First-principles data

DFT (PBEsol) run on Hf₂N₇Ti₂Zr₃ (C2/m, No. 12), -1% uniaxial strain along [001] finished: density of states within about 0.4 eV of the Fermi level = 0.365 states/eV per atom, energy relative to the unstrained cell = 1.655 meV/atom, uniaxial stress, positive in tension = -4.629 GPa